Computed values

Formula & Space group & Theory & G [GPa] & Modulus of elasticity in tension [GPa] & Poisson ratio (ν) & Crystallographic density D_x [g/cc] & Bulk modulus of elasticity [GPa] & A^U \\
\hline
Nb₄Mo₅ & P-3m1, No. 164 & r2SCAN & 92.9 & 246 & 0.32 & 9.48 & 230 & 0.59 \\
Cr4AlB6 & Cmmm & r2SCAN & 193 & 453 & 0.17 & 5.33 & 229 & 0.06 \\
Hg₂CdSeS₂ & Cmc2₁, No. 36 & r2SCAN+rVV10 & 13.6 & 37.9 & 0.39 & 6.86 & 58.7 & 0.24 \\
La₃Y₃MgS₈ & R-3m, No. 166 & r2SCAN & 44.0 & 112 & 0.27 & 4.41 & 80.0 & 1.3 \\
KNiPS₄ & P4₂/mnm, No. 136 & r2SCAN+rVV10 & 7.9 & 21.0 & 0.33 & 2.38 & 18.8 & 5.9 \\
Zr4GaC2P & P-6m2 & r2SCAN & 104 & 253 & 0.22 & 6.19 & 152 & 0.02 \\
DyFe₂SiC & Cmcm, No. 63 & r2SCAN & 84.4 & 212 & 0.26 & 7.73 & 144 & 0.54 \\
Cu₇Zn & Fm-3m, No. 225 & r2SCAN & 51.4 & 139 & 0.35 & 9.07 & 156 & 2.4 \\
CaLaCo₂ & Amm2, No. 38 & r2SCAN & 20.1 & 51.1 & 0.27 & 5.25 & 35.3 & 0.78 \\
TaCrPt₆ & P4/mmm, No. 123 & r2SCAN & 105 & 277 & 0.32 & 19 & 252 & 0.43 \\
Ba₂Ir₃As₄ & Fmmm, No. 69 & r2SCAN & 23.0 & 59.8 & 0.30 & 8.97 & 42.6 & 1.5 \\
ScTiIn₂ & P4/mmm, No. 123 & r2SCAN & 56.3 & 138 & 0.22 & 6.43 & 82.1 & 0.33 \\
Sr₄Au₃Al & Pmm2, No. 25 & r2SCAN & 14.4 & 38.2 & 0.33 & 6.60 & 36.4 & 0.78 \\
YAgGa5 & P4/mmm & r2SCAN & 27.5 & 73.3 & 0.33 & 6.68 & 72.1 & 0.46 \\
LiSrNiF6 & P-31c & r2SCAN+U & 26.5 & 69.7 & 0.31 & 3.72 & 62.7 & 2.1 \\
KVP₂O₇ & P2₁/c, No. 14 & r2SCAN+U & 41.2 & 99.3 & 0.21 & 3.00 & 55.0 & 0.81 \\